Simulation summary

Formula	System	Method	Remark	Transition-state Bader charge of the reacting zinc atom [e]	Transition-state Bader charge of the reacting oxygen atom [e]	Transition-state Bader charge of the reacting nitrogen atom [e]	Transition-state Bader charge of the reacting hydrogen atom [e]
bare wurtzite ZnO(10-10)	reaction NH3 → NH2* + H* (dissociative adsorption), calculated in a cell of 1.34 square nanometers	r2SCAN+rVV10	charges from the smooth valence density	1.24	-1.30	-1.34	0.59